NpRh2Ge2 in I4/mmm, +4.5% uniaxial strain along [001] by BEEF-vdW (remark: doubtful: the cells may be in different spin or electronic states, so their differences needn't come from the stated change) -> mean atomic volume 19 Å3/atom
Ag5PdAl in P1, at 8 GPa by EAM (force field) -> mean atomic volume 16 Å3/atom